Simulation summary

HISS run on Sr2TiPtO6 (I4/m), (100) surface, 8.2 Å film finished: computed E_gap = 2.3 eV